{"formula": "Al2SbBi", "sg": "I-42d", "case": "(110) surface, 8.8 Å thick", "xc": "DFT-HSE06", "ionization potential [eV]": 4.96}
{"formula": "aluminium sulfide", "sg": "C2/m", "case": "(100) surface, 7.4 Å thick", "xc": "TM", "ionization potential [eV]": 6.25}
{"formula": "Cd2ZnS2Te", "sg": "P3m1", "case": "(11-20) surface, 8.3 Å thick", "xc": "DFT (LDA)", "ionization potential [eV]": 5.54}
{"formula": "KPbF2Br", "sg": "Cmcm", "case": "(100) surface, 5.9 Å thick", "xc": "DFT-PBEsol", "ionization potential [eV]": 6.42}